Computed values

| compound | case | functional | remark | bond length d_Si–Cl in the product for the bond formed in the reaction [Å] | bond length d_O–Cl in the product for the bond formed in the reaction [Å] |
|---|---|---|---|---|---|
| amorphous SiO2 surface with a coverage of 4.1 OH/nm² | etch step (*O)2SiF2 + Cl2(g) → (*O)SiClF2 + *OCl (Cl2 breaking the Si-O back bond; once the site has reacted with 1 HF), at the Si that starts bonded to F at 1.57, F at 1.58, O at 1.60 and O at 1.61 Å, whose 1.60 Å bond breaks, 1.45 nm² cell | r²SCAN+rVV10 | one patch of a glass that a learned potential made; one site of one small amorphous model; the surface is metastable, as it has a lower form | 2.02 | 1.69 |